crystal	symmetry	case	theory	remark	result
In-Ga-O in the amorphous phase (In:Ga at. ratio 1:2)	-	Ga atom (bonded to 4 O; 3.71 Å from the defect) at an O vacancy (charge 0; the missing O was bonded to 2 In and 1 Ga; nearest metals Ga at 1.5 Å, In at 1.8 Å, In at 2.3 Å, Ga at 3.4 Å and Ga at 3.4 Å)	r²SCAN	not checked against measurements; a learned potential made the glass; with the core hole its sign may differ	initial-state Ga 1s core-level binding energy shift relative to the Ga average in the defect-free film -0.10 eV; defect-induced initial-state shift in the Ga 1s binding energy of the same atom 0.09 eV
one Cl atom on freestanding h-BN monolayer with a 6-atom vacancy cluster (one hexagon)	-	-	r2SCAN+rVV10	r2SCAN+rVV10 missed the one such barrier measured; the atom falls into the opening, which then holds it; leaving the opening costs more	barrier to cross the sheet from the site where it first adsorbs 0.00 eV
Ni₃Si	Pm3̄m	interstitial W (Wᵢ) diffusion	PBEsol on r2SCAN geometries	not checked against measurements	Em (3D) 1.77 eV; dissolution energy of W at the rate-limiting saddle point (reference: bulk tungsten) 6.79 eV
bare NiAl(110) surface	-	ordered monolayer of the phosphonic acid C12H27O3P (R-PO(OH)2 → RPO3H* + ½ H2, R = dodecyl)	BEEF-vdW on rev-vdW-DF2 geometries	not checked against measurements; a small difference, which magnifies errors	incremental reaction energy per added molecule (3.46 → 4.33 nm⁻², negative if exothermic) -3.0 eV
surface reaction between Al(CH₃)₃* and RhCl(CO)₂* giving Al(CH₃)₃Cl* and Rh(CO)₂* on rhodium (100)	-	-	rev-vdW-DF2	this method missed its lab check; DFT didn't follow the whole path; the top lies below the separated reactants or products	reaction barrier referenced to the separately adsorbed reactants -0.06 eV
amorphous In-Ga oxide (In:Ga = 1:5)	-	O atom (bonded to 1 In and 2 Ga; 3.51 Å from the defect) at interstitial H (charge +1; as a hydroxyl; nearest metals Ga at 2.3 Å, Ga at 2.6 Å, Ga at 2.8 Å, Ga at 2.8 Å and Ga at 2.8 Å)	r²SCAN	not checked against measurements; a learned potential made the glass; without the cell's charged background, about 0.2 eV higher per unit of positive charge; with the core hole its sign may differ	initial-state O 1s core-level binding energy shift relative to the O average in the defect-free film 0.54 eV; defect-induced initial-state shift in the O 1s binding energy of the same atom 0.53 eV
reaction Ru(tmm)(CO)2* → Ru(tmm)(CO)* + CO* on Al/Ru-terminated RuAl(110)	-	tmm: trimethylenemethane	harmonic transition-state theory on r2SCAN+rVV10//rev-vdW-DF2	the same calculation in rev-vdW-DF2 missed its lab check on barriers; the slab's lower magnetic state isn't used	log10(kf/s⁻¹) at 200 °C 9.9; log10(kf/s⁻¹) at 300 °C 10.5; log10(kf/s⁻¹) at 400 °C 10.9; lg(k_rev/s⁻¹) at 300 °C, site-normalised, unit coverages 8.4
non-crystalline In–Ga–Zn oxide with [In]:[Ga]:[Zn] = 4:1:1	-	metal atom (of those within 4 Å) whose 1s level changes most at interstitial H (charge +1)	r²SCAN	such values missed their lab check, which had only other elements; a learned potential made the glass; some sites aren't minima in HSE06; some sites include a lasting rearrangement of the glass	average magnitude of C_Q = e²qQ/h for ¹¹⁵In over 22 sites where the species is In 213 MHz; lowest absolute value of C_Q(¹¹⁵In) across 22 sites occupied by indium 79 MHz; max. absolute ¹¹⁵In QCC (C_Q, 22 In sites) 349 MHz; ¹¹⁵In NQCC (C_Q) magnitude scatter (1σ, N = 22 In sites) 72 MHz; average magnitude of C_Q = e²qQ/h for ¹¹⁵In over the 10 sites with In–O coordination number 5 247 MHz; average magnitude of C_Q = e²qQ/h for ¹¹⁵In over the 12 sites with In–O coordination number 6 185 MHz
Si(111) with a monolayer of H (one on each outermost Si atom)	-	etch step (*Si)GeI3 + H2O(g) → *SiH + GeI3(OH)(g) (H2O breaking the last Ge-Si back bond), 1.15 nm² surface cell	r2SCAN+rVV10	this method missed its lab check on barriers; a lower path may exist; a structure isn't fully relaxed	activation barrier relative to the adsorbed reactants 2.23 eV; barrier height relative to the separated reactants 1.96 eV; backward barrier from the surface-bound products 1.87 eV; ΔE_overall (maximum of later-state minus earlier-state energy, incl. desorption) 2.23 eV
gaseous Cu(acac)(NMe3)	-	name: (acetylacetonato)(trimethylamine)copper	binary-encounter-Bethe (BEB) theory on Hartree-Fock orbitals with an ωB97M-V threshold	not checked against measurements; its ionization threshold is unsure	Maxwellian electron-impact ionization rate coefficient at Te = 2 eV 8.3e-16 m³/s; Maxwellian electron-impact ionization rate coefficient at Te = 3 eV 5.1e-15 m³/s; Maxwellian electron-impact ionization rate coefficient at Te = 5 eV 3.1e-14 m³/s; Maxwellian electron-impact ionization rate coefficient at Te = 10 eV 1.6e-13 m³/s
monoclinic HfO₂	P2₁/c	v_O–v_O, O sites: CN = 3 to Hf, d_avg = 2.08 Å, and CN = 3 to Hf, d_avg = 2.08 Å, M = 1 μB (q = +3), 0 μB (q = +2)	DD-r2SCAN	the pair isn't bound at some charges; the host also self-traps holes; such barriers missed their lab check, and real ones can be far lower	hole capture barrier from Marcus theory (initial charge state +2) 1.86 eV
Si3Ge (P-4m2) with N on 0.694% of the Si sites (2.5×10²⁰ cm⁻³)	-	ordered alloy, periodic array of neutral dopants, site beside 4 Si, at the undoped r2SCAN lattice, site symmetry m, no spin-orbit coupling	TASK on r2SCAN geometries	not checked against measurements; other states lie between the host-like edges	theoretical HOMO–LUMO gap of the doped supercell over the sampled k-points 0.719 eV